First-principles data

GdOs2Al2B [P4/mmm] by DFT (r2SCAN) → average interband ε₂ between 800 and 2500 nm 26
ordered Hf1.5Zr0.5Co [Pmc21] by DFT (r2SCAN) → average interband ε₂ between 800 and 2500 nm 29
HfIr2 [I41/amd] by DFT (r2SCAN) → average interband ε₂ between 800 and 2500 nm 28
CoRuIr [Imm2] by DFT (r2SCAN) → average interband ε₂ between 800 and 2500 nm 73
LaRhAuSi2 [I-4m2] by DFT (r2SCAN) → average interband ε₂ between 800 and 2500 nm 31
MgTi2Ni2 [P4/mbm] by DFT (r2SCAN) → average interband ε₂ between 800 and 2500 nm 40
Sc3CuN [Imma] by DFT (r2SCAN) → average interband ε₂ between 800 and 2500 nm 16
Pt9InGa2 [P4/mmm] by DFT (r2SCAN) → average interband ε₂ between 800 and 2500 nm 25
YTaPd6 [P4/mmm] by DFT (r2SCAN) → average interband ε₂ between 800 and 2500 nm 19
Y3Zr2Zn3 [Immm] by DFT (r2SCAN) → average interband ε₂ between 800 and 2500 nm 32
Y2AgZn3Al4 [P-4m2] by DFT (r2SCAN) → average interband ε₂ between 800 and 2500 nm 27
Sr3MgRh3 [Cmcm] by DFT (r2SCAN) → average interband ε₂ between 800 and 2500 nm 27
Ir3ZnGa2 [P4/mmm] by DFT (r2SCAN) → average interband ε₂ between 800 and 2500 nm 15
Mg4RuIrGe2 [P-6m2] by DFT (r2SCAN) → average interband ε₂ between 800 and 2500 nm 15
NiRh3Ga4 [Fmmm] by DFT (r2SCAN) → average interband ε₂ between 800 and 2500 nm 19
Ti4AgIn3 [I4/mmm] by DFT (r2SCAN) → average interband ε₂ between 800 and 2500 nm 34